DFT results

1. organosilicate glass (SiCOH) with two methyl groups to three Si (modelled as Si27C18O45H54), reaction Si-O + H2S → Si-SH + H-O of one molecule with one Si-O bond, at one 1.62 Å bond picked as typical, with the attacked Si bonded to 4 O, and the leaving O to 2 Si at an angle of 139° to the bond, in the product: r2SCAN+rVV10 (remark: the glass is a bond-switching model) net atomic charge on the attacked Si (Bader) 3.13 e, q_Bader(leaving O) -1.46 e, QTAIM charge of the molecule's S atom -0.71 e, QTAIM charge of the transferred H atom 0.64 e
2. organosilicate glass (SiCOH) with CH2 as a quarter of its bridges (modelled as Si32C16O48H32), reaction Si-O + HF → Si-F + H-O of one molecule with one Si-O bond, at one 1.62 Å bond picked as typical, with the attacked Si bonded to 4 O, and the leaving O to 2 Si at an angle of 144° to the bond, before the molecule comes: r2SCAN+rVV10 (remark: the glass is a bond-switching model) net atomic charge on the attacked Si (Bader) 3.27 e, q_Bader(leaving O) -1.64 e
3. amorphous hydrogenated silicon carbide (a-SiC:H) containing 42 at.% hydrogen (Si40C44H60 model), reaction Si-CH3 + HF → Si-F + CH4 of one molecule with one Si-CH3 bond, at one 1.85 Å bond picked for a low transition state, with the attacked Si bonded to 4 C, and the leaving C to 3 H and 1 Si at angles of 105°, 111° and 116° to the bond, with the molecule beside it, before it reacts: r2SCAN+rVV10 (remark: the glass is a bond-switching model) net atomic charge on the attacked Si (Bader) 2.78 e, q_Bader(leaving C) -0.77 e, QTAIM charge of the molecule's F atom -0.79 e, QTAIM charge of the transferred H atom 0.71 e
4. hydrogenated amorphous silicon carbonitride (SiCN:H) with 39% H (modelled as Si36N22C28H54), reaction Si-H + HBr → Si-Br + H2 of one molecule with one Si-H bond, at one 1.49 Å bond picked for a low product, with the attacked Si bonded to 1 H and 3 N, and the leaving H to 1 Si, at the transition state: r2SCAN+rVV10 (remark: the glass is a bond-switching model; other bonds change too) net atomic charge on the attacked Si (Bader) 2.96 e, q_Bader(leaving H) -0.16 e, QTAIM charge of the molecule's Br atom -0.70 e, QTAIM charge of the transferred H atom 0.11 e
5. methyl-terminated OSG (SiCOH) with Me/Si = 1.0 (Si22C22O33H66 cell), reaction Si-O + H2 → Si-H + H-O of one molecule with one Si-O bond, at one 1.64 Å bond picked for a low transition state, with the attacked Si bonded to 2 O and 2 C, and the leaving O to 2 Si at an angle of 137° to the bond, before the molecule comes: r2SCAN+rVV10 (remark: the glass is a bond-switching model) net atomic charge on the attacked Si (Bader) 3.04 e, q_Bader(leaving O) -1.64 e
6. a-SiO2 (normal density, bond-switching model), reaction Si-O + HF → Si-F + H-O of one molecule with one Si-O bond, one 1.64 Å bond in a 129° Si–O–Si bridge, selected for low TS energy, attacked Si center bearing 4 O, leaving O shared by 2 Si, evaluated prior to the molecule's arrival: r2SCAN+rVV10 (remark: the glass is a bond-switching model) net atomic charge on the attacked Si (Bader) 3.26 e, q_Bader(leaving O) -1.63 e
7. amorphous Hf2Si2O5N2, reaction Si-N + HF → Si-F + H-N of one molecule with one Si-N bond, at one 1.71 Å bond picked for a low transition state, with the attacked Si bonded to 1 O and 3 N, and the leaving N to 1 Si and 2 Hf at angles of 122° and 130° to the bond, in the product: r2SCAN+rVV10 (remark: a learned potential made the glass; the molecule splits at another bond first; the attacked bond doesn't fully break) net atomic charge on the attacked Si (Bader) 3.20 e, q_Bader(leaving N) -1.68 e, QTAIM charge of the molecule's F atom -0.87 e, QTAIM charge of the transferred H atom 0.40 e
8. FSG (SiOF) with 7 at.% F (modeled as Si36F8O68), reaction Si-O + HCl → Si-Cl + H-O of one molecule with one Si-O bond, at a representative 1.62 Å Si–O bond, attacked Si coordinated by 4 O, leaving O by 2 Si, Si–O–Si angle 142°, before adsorption of the molecule: r2SCAN+rVV10 (remark: the glass is a bond-switching model) net atomic charge on the attacked Si (Bader) 3.28 e, q_Bader(leaving O) -1.63 e